Simulation summary

r2SCAN+rVV10 with HSE06 band edges gives the AlP(100)/ZnSiAs2(100) heterojunction, fit 3 (remark: not checked against measurements) a valence offset (film less substrate) of -1.03 eV and a conduction offset (film less substrate) of -0.46 eV. r2SCAN+rVV10 predicts that the hexagonal C(0001)/Ba4Ta2O9(0001) interface (remark: this method failed a lab check: work of separation) has a work of separation of 0.23 J/m². r2SCAN predicts that the Ti5Ge3–Si(111) interface has an interface energy of 0.68 J/m². a dielectric-dependent hybrid + spin-orbit coupling predicts that YScO3/NaNbO3 on NaNbO3(001) has a hole barrier from the first layer into the second of 0.152 eV, a calculated first layer's gap of 6.875 eV and a calculated second layer's gap of 3.531 eV.